Calculations on P$_{2}$Pd$_{15}$ (R$\bar{3}$, No. 148) with rev-vdW-DF2 (remark: not checked against measurements; counts from a falsely ferromagnetic state of an element) yield an E$_{form}$ (from solid Pd and black phosphorus) of -0.2 eV atom⁻¹.

With optB88-vdW//rev-vdW-DF2, we obtain for Pd7P3 (R-3) (remark: not checked against measurements; counts from a falsely ferromagnetic state of an element) an E$_{form}$ (from solid Pd and black phosphorus) of -0.4 eV atom⁻¹.

Calculations on B27 titanium monosilicide with r2SCAN+rVV10//rev-vdW-DF2 yield an E$_{form}$ of -0.8 eV atom⁻¹. Experiment gives TiSi (Pnma) a formation enthalpy of -39.2 kcal/mol (298 K).

Calculations on Hf$_{3}$P (P4$_{2}$/n, No. 86) with optB88-vdW//rev-vdW-DF2 (remark: not checked against measurements) yield an E$_{form}$ (from solid Hf and black phosphorus) of -0.8 eV atom⁻¹.

Calculations on rock-salt ScN (Fm-3m) with rev-vdW-DF2 (remark: not checked against measurements) yield an E$_{form}$ of -2.1 eV atom⁻¹. Measurements on it find a formation enthalpy of -75 kcal/mol (298 K).

Calculations on ZrP$_{2}$ (zirconium diphosphide) (Pnma, No. 62) with rev-vdW-DF2 (remark: not checked against measurements) yield an E$_{form}$ (from solid Zr and black phosphorus) of -1.1 eV atom⁻¹.

Calculations on Al$_{23}$V$_{4}$ (P6$_{3}$/mmc, No. 194) with RPBE//rev-vdW-DF2 yield an E$_{form}$ of -0.2 eV atom⁻¹.

Calculations on Ru$_{5}$Si$_{3}$ (Pbam, No. 55) with r2SCAN+rVV10//rev-vdW-DF2 yield an E$_{form}$ of -0.5 eV atom⁻¹.

With rev-vdW-DF2, we obtain for Br$_{4}$MoO (P$\bar{1}$, No. 2) (remark: not checked against measurements; has imaginary modes) an E$_{form}$ (from solid Mo and O₂ gas and Br₂ gas) of -1.0 eV atom⁻¹.

Calculations on Magnéli phase O$_{13}$Ti$_{7}$ with RPBE//rev-vdW-DF2 (remark: not checked against measurements; has imaginary modes; open d shells are described poorly without a U; a lower electronic state may exist) yield an E$_{form}$ of -2.8 eV atom⁻¹. When it is measured, the formation enthalpy is -6178 kJ/mol, or -3.2016 eV/atom (298 K).

Calculations on MoSi2-type Ti$_{2}$Zn with r2SCAN+rVV10//rev-vdW-DF2 (remark: not checked against measurements) yield an E$_{form}$ of -0.2 eV atom⁻¹.

Calculations on RuO2 (P42/mnm) with optB88-vdW//rev-vdW-DF2 (remark: not checked against measurements; open d shells are described poorly without a U) yield an E$_{form}$ of -1.3 eV atom⁻¹. Experiment gives it a formation enthalpy of -72.8 kcal/mol (298 K).